Simulation summary

Q: What does r2SCAN+rVV10//rev-vdW-DF2 give for CH2C(C)O adsorbed on RuAl(110) exposing both Al and Ru atoms (remark: the same calculation in rev-vdW-DF2 missed its lab check; the slab's lower magnetic state isn't used)?
A: The formation energy (against CH4(g), H2O(g) and H2(g)) is 3.56 eV.

Q: What does HISS give for interstitial H near the interface of nitrided SiO2 on Si0.75Ge0.25(110) strained to Si (5.1 Å into the amorphous SiO2 from interface 2, bonded to 1 O at charge +1, bonded to 1 Si at charge -1, Fermi level at the VBM of Si0.75Ge0.25, against H2 molecules) (remark: one site in one model; not checked against measurements)?
A: The formation energy (charge 0) is 2.29 eV.

Task: estimate the hybrid DFT (HSE06) result for interstitial O near the Al2O3/Al0.25Ga0.75N(0001) interface (0.5 Å into the Al0.25Ga0.75N from interface 1, the Ga face, (0001), of Al0.25Ga0.75N against Al2O3, bonded to 1 Al + 3 Ga at charge +2, bonded to 1 Al + 2 Ga at charge -2, Fermi level at the VBM of Al0.25Ga0.75N, against O2 molecules) (remark: one site in one model; includes a wider rearrangement of the stack; its depth differs with its charge; not checked against measurements).
Answer: formation energy (charge -1) 3.98 eV

Q: What does hybrid DFT (HSE06) give for an interstitial N2 molecule in a-GaZnO with Ga:Zn = 2:1 (averaged over sites bordering voids, Fermi level at the bottom of the conduction band, N2 gas as reference) (remark: a learned potential made the glass; not checked against measurements; without dispersion)?
A: The formation energy (charge 0) is 0.89 eV.

Q: What does optB88-vdW//rev-vdW-DF2 give for SiH2I adsorbed on Si-terminated TaSi2(10-12) precovered with 6.5 I per nm² (1.53 nm² cell) (remark: the same calculation in rev-vdW-DF2 missed its lab check on clean surfaces; the surface itself rearranges; the layer rearranges into a higher form than its reference, and a lower one may exist; the search may have missed a lower arrangement of the layer)?
A: The formation energy (against SiH4(g), HI(g) and H2(g)) is -0.20 eV and the change in adsorption energy from the clean surface (positive if weaker) is 1.54 eV.

Q: What does RPBE//rev-vdW-DF2 give for W/WSi2(112) (tetragonal, Si termination, I precoverage 4.8 nm⁻²) (slab cell with a surface area of 1.24 nm²) (remark: the same calculation in rev-vdW-DF2 missed its lab check on clean surfaces)?
A: The formation energy (against W(s)) is 0.35 eV and the change in adsorption energy from the clean surface (positive if weaker) is -0.96 eV.

Q: What does optB88-vdW//rev-vdW-DF2 give for Ni(cyclo[C(CHCH3)CHCHCHCH]) adsorbed on Ni-terminated δ-Ni2Si(100) (axes b < a < c) precovered with 15.3 Si per nm² (1.05 nm² cell) (remark: the same calculation in rev-vdW-DF2 missed its lab check on clean surfaces)?
A: The formation energy (against Ni(s), CH4(g) and H2(g)) is 5.65 eV.

Task: estimate the rev-vdW-DF2 result for SiCl2N(CH3)2 adsorbed on Mo/Si-terminated tetragonal MoSi2(110) (remark: this method missed its lab check; some starts fell apart, so it may be short-lived).
Answer: formation energy (against CH4(g), NH3(g), SiH4(g), HCl(g) and H2(g)) -2.05 eV

Q: What does DFT (r2SCAN) give for low-density amorphous InGaZnO4 (mass density 5.53 g/cm³) containing an O_i defect (at a site where it rests at charge 0 as a peroxide ion, with O bonded to Zn at 2.00 Å, In at 2.16 Å, and O bonded to Zn at 2.06 Å, Zn at 2.11 Å, In at 2.28 Å, Fermi level at the conduction band minimum, against ½O2) (remark: a learned potential made the glass; not checked against measurements, and a related check on crystals missed; a single hole may be bound too weakly; one site in one model)?
A: The formation energy (charge -1) is 0.10 eV.

Task: estimate the hybrid DFT (HSE06) result for fluorine interstitial (F_i) in amorphous Ga-Zn oxide with Ga:Zn = 1:1 (site where it relaxes to a fluoride ion in the -1 charge state, F coordinated to Ga (1.88 Å) and Zn (2.14 Å), Fermi level at the CBM, relative to ½F2) (remark: a learned potential made the glass; not checked against measurements; one site in one model).
Answer: formation energy (charge -1) -3.56 eV

Task: estimate the hybrid DFT (HSE06) result for interstitial O near the interface in model 2 of a-SiO2 on a-InGaZnO4 (4.0 Å into the amorphous InGaZnO4 from interface 2, bonded to 2 In + 1 Zn at charge +2, bonded to 2 In + 1 Zn at charge -2, Fermi level at the VBM of amorphous InGaZnO4, against O2 molecules) (remark: one site in one model; the defect moves or rebonds away from this site; not checked against measurements).
Answer: formation energy (charge +2) -1.11 eV, formation energy (charge +1) -0.68 eV and formation energy (charge 0) 0.51 eV

Q: What does rev-vdW-DF2 give for SiH3 adsorbed on the Si-terminated (110) face of Mo3Si after preadsorption of 3.7 N(CH3)2 species per nm² (slab cell with a surface area of 1.35 nm²) (remark: this method missed its lab check on clean surfaces; the layer rearranges into a higher form than its reference, and a lower one may exist; the search may have missed a lower arrangement of the layer)?
A: The formation energy (against SiH4(g) and H2(g)) is -0.61 eV and the change in adsorption energy from the clean surface (positive if weaker) is 0.56 eV.

Task: estimate the RPBE//rev-vdW-DF2 result for CF on N/Ru(0001) at an N precoverage of 5.9 atoms/nm² (slab cell with a surface area of 1.02 nm²) (remark: the same calculation in rev-vdW-DF2 missed its lab check on clean surfaces).
Answer: formation energy (against CH4(g), HF(g) and H2(g)) 2.10 eV and change in adsorption energy from the clean surface (positive if weaker) 0.53 eV

Q: What does DD-PBE0 give for hydrogen interstitial (H_i) in amorphous In-Ta oxide with In:Ta = 5:1 (mean over sites, Fermi level at the conduction band minimum, against ½H2) (remark: a learned potential made the glass; not checked against measurements; single trapped electrons weren't searched, and may be lower in hybrids)?
A: The formation energy (charge +1) is -0.33 eV and the formation energy (charge -1, counting only the hydride at -1) is 0.75 eV.

Task: estimate the r2SCAN+rVV10//rev-vdW-DF2 result for cyclic CH(O)CHCHCHCH adsorbed on the Ir(100) surface (remark: the same calculation in rev-vdW-DF2 missed its lab check).
Answer: formation energy (against H2O(g), CH4(g) and H2(g)) 4.32 eV

Task: estimate the r2SCAN+rVV10 result for interstitial hydrogen near the interface between amorphous HfO2 and monolayer WSe2 (0.3 Å into the monolayer WSe2 from interface 1, bonded to 1 O at charge +1, bonded to 1 Hf at charge -1, Fermi level at the VBM of monolayer WSe2, against H2 molecules) (remark: one site in one model; not checked against measurements).
Answer: formation energy (charge +1) -1.07 eV and formation energy (charge -1) 1.57 eV